DFT results

Na₂Ga₂OSe₃ in C2, uniaxially strained by +0.5% along [010]; PBEsol+D3(BJ); calculated smallest direct gap 1.891 eV